| Crystal | Symmetry | Theory | Mean Bader basin volume (Ba) [Å³] | Mean Bader basin volume (Pd) [Å³] | Mean Bader basin volume (Sn) [Å³] | Mean Bader basin volume (Ge) [Å³] |
|---|---|---|---|---|---|---|
| tetragonal Ba$_2$Pd$_4$SnGe$_3$ | P-4m2, No. 115 | r²SCAN | 24.7 | 21.9 | 22.2 | 19.9 |